Sc4GaPS2 [#10] was studied in DFT (PBEsol), where its lowest optical phonon at the zone centre (negative if imaginary) equals 122.8 cm⁻¹, its electron-phonon coupling constant λ equals 0.207 and its electrons' mean free path at 300 K equals 10.05 nm. Within PET-MAD-S 1.6+D3(BJ) (machine-learned potential), YBiSe2F2 [#6] is found to have a volume of 20.4 Å³ per atom. CaS2 [#71] was studied in LC-ωPBE, where its volume equals 23.4 Å³ per atom. Hf4Ru [#87] was studied in WC, where its density of states within about 0.2 eV of the Fermi level equals 1.120 states/eV per atom. In3GaSeS3 [#6] was studied in HISS+SOC, where its volume equals 25.2 Å³ per atom. AgCu5 [#65] was studied in EAM (force field), where its volume equals 13.0 Å³ per atom. Within r2SCAN meta-GGA, Ca2V2O7 [P-1] (+3% uniaxial strain along [010]) is found to have a lowest optical phonon at the zone centre (negative if imaginary) of 70.12 cm⁻¹, a mean electronic relative permittivity of 3.732 and a long-wavelength refractive index (mean over directions) of 1.932. Zn2SnSiN4 [#82] (biaxially strained by +2% in the (001) plane, cell otherwise fixed) was studied in r2SCAN meta-GGA, where its energy relative to the unstrained cell equals 10.93 meV/atom and its mean in-plane stress, positive in tension equals 7.123 GPa.